DFT results

surface reaction CH3CH(CH2)NC(CH3)N_ads → CH3C(N)NCH(CH2)CH2_ads + H_ads on CoAl(110), Al/Co termination
functional: harmonic transition-state theory on optB88-vdW//rev-vdW-DF2
remark: the same calculation in rev-vdW-DF2 missed its lab check on barriers
log₁₀ of the forward rate constant kf (s⁻¹) at 200 °C: 2.2
log₁₀ of the forward rate constant kf (s⁻¹) at 300 °C: 4.1
log₁₀ of the forward rate constant kf (s⁻¹) at 400 °C: 5.4
common logarithm of the rate constant of the back reaction in s⁻¹ per site, at 300 °C and unit coverages: 3.7

the reaction CH3CO* → CH3C* + O* on Ru(10-15)
functional: harmonic transition-state theory on r²SCAN+rVV10//rev-vdW-DF2
remark: the same calculation in rev-vdW-DF2 missed its lab check on barriers
log₁₀ of the forward rate constant kf (s⁻¹) at 200 °C: 7.3
log₁₀ of the forward rate constant kf (s⁻¹) at 300 °C: 8.2
log₁₀ of the forward rate constant kf (s⁻¹) at 400 °C: 8.9
common logarithm of the rate constant of the back reaction in s⁻¹ per site, at 300 °C and unit coverages: -1.8

reaction Ir(cyclo[CCH2CH2CHCHCH2CH2CH])(EtCp)* → Ir(EtCp)* + cyclo[CCH2CH2CHCHCH2CH2CH]* on Ir(111)
functional: harmonic transition-state theory on RPBE//rev-vdW-DF2
remark: no saddle was found on the path
log₁₀ of the forward rate constant kf (s⁻¹) at 200 °C: 1.2
log₁₀ of the forward rate constant kf (s⁻¹) at 300 °C: 3.6
log₁₀ of the forward rate constant kf (s⁻¹) at 400 °C: 5.3
common logarithm of the rate constant of the back reaction in s⁻¹ per site, at 300 °C and unit coverages: -1.9

the reaction cyclo[CH2CH2CH2CH2CHCH]* → cyclo[CH2CH2CH2CHCHCH]* + H* on Mo(321)
functional: harmonic transition-state theory on RPBE//rev-vdW-DF2
log₁₀ of the forward rate constant kf (s⁻¹) at 200 °C: 11.2
log₁₀ of the forward rate constant kf (s⁻¹) at 300 °C: 11.6
log₁₀ of the forward rate constant kf (s⁻¹) at 400 °C: 11.9
common logarithm of the rate constant of the back reaction in s⁻¹ per site, at 300 °C and unit coverages: 4.3
log10 γ at 300 °C, γ = reaction probability per gas-surface collision: -0.3

conversion of H2O* + Cl* to HCl* + OH* on the Si termination of C49-TiSi2(021) (cell axes a < c < b)
functional: harmonic transition-state theory on rev-vdW-DF2
remark: this method missed its lab check on barriers
log10 of the forward reaction rate per site in s⁻¹ at unit coverages and 200 °C: 5.9
log10 of the forward reaction rate per site in s⁻¹ at unit coverages and 300 °C: 6.9
log10 of the forward reaction rate per site in s⁻¹ at unit coverages and 400 °C: 7.7
common logarithm of the rate constant of the back reaction in s⁻¹ per site, at 300 °C and unit coverages: 8.5

reaction Mo(N(CH3)2)4(NH)* → Mo(N(CH3)2)4* + NH* on Mo/N-terminated β-Mo2N(001)
functional: harmonic transition-state theory on optB88-vdW//rev-vdW-DF2
remark: the same calculation in rev-vdW-DF2 missed its lab check on barriers
log₁₀ of the forward rate constant kf (s⁻¹) at 200 °C: 0.8
log₁₀ of the forward rate constant kf (s⁻¹) at 300 °C: 3.0
log₁₀ of the forward rate constant kf (s⁻¹) at 400 °C: 4.5
common logarithm of the rate constant of the back reaction in s⁻¹ per site, at 300 °C and unit coverages: 4.6

the reaction HCOOH* → HCOO* + H* on Rh(111) precovered with 9.9 CO per nm², 1.01 nm² cell
functional: harmonic transition-state theory on r²SCAN+rVV10//rev-vdW-DF2
remark: the same calculation in rev-vdW-DF2 missed its lab check on clean surfaces' barriers; the barrier may be too high, as the path starts above the reactants' lowest state; the slab's lower magnetic state isn't used
log₁₀ of the forward rate constant kf (s⁻¹) at 200 °C: 4.0
log₁₀ of the forward rate constant kf (s⁻¹) at 300 °C: 5.5
log₁₀ of the forward rate constant kf (s⁻¹) at 400 °C: 6.6
common logarithm of the rate constant of the back reaction in s⁻¹ per site, at 300 °C and unit coverages: 6.6

loss of one O atom from adsorbed CH3C(O)CH2O to the Cu(111) surface, leaving CH3C(CH2)O* and O*
functional: harmonic transition-state theory on rev-vdW-DF2
remark: this method missed its lab check on barriers
log₁₀ of the forward rate constant kf (s⁻¹) at 200 °C: 2.4
log₁₀ of the forward rate constant kf (s⁻¹) at 300 °C: 4.2
log₁₀ of the forward rate constant kf (s⁻¹) at 400 °C: 5.4
common logarithm of the rate constant of the back reaction in s⁻¹ per site, at 300 °C and unit coverages: 6.4

the reaction Al(CH3CH(CH2)CH3)Cl* → Al(CH3CH(CH2)CH3)* + Cl* on Al/Ni-terminated NiAl(110)
functional: harmonic transition-state theory on r²SCAN+rVV10//rev-vdW-DF2
remark: the same calculation in rev-vdW-DF2 missed its lab check on barriers; no saddle was found on the path
log₁₀ of the forward rate constant kf (s⁻¹) at 200 °C: 9.5
log₁₀ of the forward rate constant kf (s⁻¹) at 300 °C: 10.2
log₁₀ of the forward rate constant kf (s⁻¹) at 400 °C: 10.7
common logarithm of the rate constant of the back reaction in s⁻¹ per site, at 300 °C and unit coverages: 13.1

reaction H2* → 2 H* on Al-terminated θ-CuAl2(001) precovered with 15.7 Al per nm², periodic surface cell of 1.46 square nanometres
functional: harmonic transition-state theory on rev-vdW-DF2
remark: this method missed its lab check on clean surfaces' barriers; a stray imaginary mode, so a lower structure may lie near; the surface itself rearranges
log₁₀ of the forward rate constant kf (s⁻¹) at 200 °C: 3.0
log₁₀ of the forward rate constant kf (s⁻¹) at 300 °C: 4.1
log₁₀ of the forward rate constant kf (s⁻¹) at 400 °C: 4.9

cyclo[C(CH2CH3)CH2CH2CH2CH]* → cyclo[C(CH2CH3)CH2CH2CHCH]* + H* on Al/Ir-terminated IrAl(110)
functional: harmonic transition-state theory on RPBE//rev-vdW-DF2
remark: the reactant is unbound in this method, so this means little
log₁₀ of the forward rate constant kf (s⁻¹) at 200 °C: 6.0
log₁₀ of the forward rate constant kf (s⁻¹) at 300 °C: 7.3
log₁₀ of the forward rate constant kf (s⁻¹) at 400 °C: 8.2

reaction Ru(acac)3* → Ru(acac)2* + acac* on Al-terminated RuAl(100), acac: acetylacetonate
functional: harmonic transition-state theory on rev-vdW-DF2
remark: this method missed its lab check on barriers; the path may rise further; only an estimate, as no saddle converged
log₁₀ of the forward rate constant kf (s⁻¹) at 200 °C: 7.8
log₁₀ of the forward rate constant kf (s⁻¹) at 300 °C: 8.8
log₁₀ of the forward rate constant kf (s⁻¹) at 400 °C: 9.4
common logarithm of the rate constant of the back reaction in s⁻¹ per site, at 300 °C and unit coverages: -29.0
log10 γ at 300 °C, γ = reaction probability per gas-surface collision: 0.0